First-principles data

When TiNiSn(110) contacted by Fe(110) is calculated with r²SCAN+rVV10 with HSE06 band edges (remark: this method failed a lab check: a barrier's change between two metals on one substrate), the electron barrier is 0.18 eV and the hole barrier is 0.42 eV.